First-principles data

When NbMo4 in Fmmm is calculated with PET-MAD-S 1.6 (machine-learned potential), the ΔE_f is -0.03 eV atom⁻¹. When cubic MgZrPdZn in F-43m is calculated with DFT-PBEsol, the ΔE_f is -0.49 eV atom⁻¹. We ran PET-MAD-S 1.6+D3(BJ) (machine-learned potential) on rhombohedral H6SeSBr2 in R3m (remark: doubtful: it relaxed to a cell whose proportions differ from the given one's by over 8%) and found that its ΔE_f is -0.23 eV atom⁻¹. We ran r2SCAN+rVV10 on monoclinic TiMo2NbTe4Se4 in Pm and found that its ΔE_f is -0.65 eV atom⁻¹. We ran DFT-PBEsol on tetragonal Co3Ni2Si10 in I4/mmm and found that its ΔE_f is -0.57 eV atom⁻¹. We ran DFT-PBEsol on HfZrTi3N5 in I4mm and found that its ΔE_f is -1.87 eV atom⁻¹. We ran SevenNet-0 (machine-learned potential) on GdAgSi in P-62m and found that its ΔE_f is -0.60 eV atom⁻¹. When Sr4Pd4Au4As4Bi3Sb in I4mm is calculated with DFT-r2SCAN, the ΔE_f is -0.62 eV atom⁻¹. We ran r2SCAN+D3(BJ) on In3BP4 in Pmm2 (remark: doubtful: it includes the strain energy of another functional's geometry) and found that its ΔE_f is -0.17 eV atom⁻¹. When orthorhombic IrAsTe in Pmn2_1 is calculated with DFT-r2SCAN, the ΔE_f is -0.48 eV atom⁻¹. We ran PET-OMAD-S (machine-learned potential) on monoclinic YIr3 in C2/m and found that its ΔE_f is -0.55 eV atom⁻¹. We ran DFT-r2SCAN on a two-dimensional crystal of rhombohedral CaBi2S4 in R-3m (1 layer) (remark: doubtful: it includes the strain energy of another functional's geometry) and found that its ΔE_f is -0.98 eV atom⁻¹. We ran PET-OMat-S (machine-learned potential) on orthorhombic Ni6Pd2Sn3Sb in Pmm2 and found that its ΔE_f is -0.16 eV atom⁻¹. When Fe6MnCo2 in R-3 is calculated with PET-OMat-S (machine-learned potential), the ΔE_f is 0.01 eV atom⁻¹. When orthorhombic BaYAgSSe2 in Cmcm is calculated with MACE-MPA-0 (machine-learned potential), the ΔE_f is -1.59 eV atom⁻¹. When tetragonal SrIrBN in P4/nmm is calculated with rMS-RPBEl (remark: doubtful: it includes the strain energy of another functional's geometry), the ΔE_f is -0.65 eV atom⁻¹. We ran DFT (LDA) on CoPdNi2Si4 in Pm (remark: doubtful: it includes the strain energy of another functional's geometry) and found that its ΔE_f is -0.61 eV atom⁻¹. We ran PET-OMAD-S (machine-learned potential) on tetragonal LaAg2Sn2 in P4/nmm and found that its ΔE_f is -0.46 eV atom⁻¹. We ran DFT-PBEsol on trigonal BaMoWO6 in P312 and found that its ΔE_f is -2.34 eV atom⁻¹. When monoclinic HgMg2SeSTe in Cm is calculated with PET-OMat-S (machine-learned potential), the ΔE_f is -0.85 eV atom⁻¹. When monoclinic Fr4NaAg3S4 in C2/m is calculated with PET-MAD-S 1.6+D3(BJ) (machine-learned potential), the ΔE_f is -0.84 eV atom⁻¹. We ran MS1 on tetragonal In6AlGaAs6P2 in I4/mmm (remark: doubtful: it includes the strain energy of another functional's geometry) and found that its ΔE_f is -0.02 eV atom⁻¹. When tetragonal CoPd3Ni4 in I4/mmm is calculated with SevenNet-l3i5 (machine-learned potential), the ΔE_f is 0.04 eV atom⁻¹. When cubic Ti6AlSnC2 in Fm-3m is calculated with r2SCAN-L, the ΔE_f is -0.64 eV atom⁻¹.